Crystal, Symmetry, System, Theory, Result
SnCa₂S₄, #65, -, r2SCAN+rVV10, bulk modulus 48 GPa
Ni₃NbSe₅, #12, -, r2SCAN+rVV10, density 6.81 g/cm³; energy above competing phases 109 meV/atom; cohesive energy 4.37 eV/atom; states at Fermi level 0.25 per eV per atom
Ti₂GeSi₃, #20, (131) face, r2SCAN meta-GGA, surface energy 1.69 J/m2
NbLi₃O₃, #31, -, r2SCAN meta-GGA, volume 9.7 Å³/atom
WNbZrN₅, #36, -, r2SCAN meta-GGA, magnetic moment 0.00 μB/atom
Pb₂Ba₂Na₄Te₃, #166, -, optB86b-vdW, magnetic moment 0.00 μB/atom
Al₂ZnSi₂, #123, -, r2SCAN meta-GGA, magnetic moment 0.00 μB/atom
CrLiO₂, #15, -, r2SCAN+U, density 4.42 g/cm³; energy above competing phases 47 meV/atom
Al₂FeSb₃, #156, -, r2SCAN meta-GGA, largest atomic moment 3.41 μB; magnetisation 0.00 T; lead of parallel spins over the best other order -195 meV per magnetic atom
BiTa₇, #200, -, r2SCAN meta-GGA, magnetic moment 0.00 μB/atom
Ti7B3, P63mc, -, r2SCAN meta-GGA, formation energy -0.43 eV/atom
BaSrTc2O6, P63/mmc, -, HSE06 hybrid DFT, largest atomic moment 1.50 μB; magnetisation 0.00 T
V₂PdMgO₆, #1, -, r2SCAN meta-GGA, calculated band gap 0.55 eV
MgNi4Al6SiO16, I-42d, -, r2SCAN meta-GGA, lead of parallel spins over the best other order -5 meV per magnetic atom
In₂CuLiTe₄, #82, -, HSE06 hybrid DFT, calculated least direct gap 1.58 eV; calculated band gap with spin-orbit coupling 1.31 eV
AgSc(TeO3)2, P-3m1, -, r2SCAN meta-GGA, volume 18.2 Å³/atom